With HSE06, we obtain for the (11-20) surface of Co4ZnGa3 (space group R-3m) (6.0 Å film) (remark: doubtful) a spin polarisation near the Fermi level of 22.15 %. With PET-OMAD-S (machine-learned potential), we obtain for monoclinic Y₂Sc₂AlN₅ (space group C2/m, no. 12) an incompressibility of 182 GPa. With r²SCAN, we obtain for trigonal Co₂PtNi₉ (space group P3̄m1, no. 164) an average volume per atom of 11.1 Å³/atom. Calculations on neutral interstitial Sb (Sbᵢ) in trigonal LaPtSbO₆ (space group P312, no. 149) (54-atom supercell) with r2SCAN+D3(BJ) yield a calculated widest gap in the density of states around E_F of 1.317 eV and a calculated gap between the highest occupied and lowest unoccupied levels of 0.719 eV. Calculations on a neutral Zr vacancy (12-fold site) in Zr3Co4Ge2Si2 (space group Immm) (33-atom cell, from the pure elements) with PBEsol yield a formation energy E_f of 4.50 eV. With r2SCAN+SOC, we obtain for the (112̄0) surface of rhombohedral BaSrPtGe (space group R3m, no. 160) (4.4 Å thick film) a work function of 2.71 eV. Calculations on tetragonal Mg₃Y₂ (space group P4/mmm, no. 123) with PET-MAD-S 1.6 (machine-learned potential) yield a c44 of 37.14 GPa, a VRH Poisson's ratio of 0.272, a longitudinal acoustic velocity (polycrystalline average) of 4.683 km/s, a polycrystalline transverse sound velocity of 2.620 km/s and a Debye temperature (elastic) of 290.0 K. Calculations on a neutral Ta vacancy in Ta2Mo2C3 (space group P-1) (28-atom cell) with r²SCAN yield an avg. 1NN radial relaxation around the defect (+ outward, − inward) of 0.011 Å and a maximum host-atom displacement of 0.111 Å.